First-principles data

formula	space group	functional	remark	E_AFM − EFM (RPA) [meV per magnetic atom]
CaFe3Ti4O12	Im-3	the RPA on the spins' coupling (on r2SCAN+U's orbitals)	too small to rank the orders	-1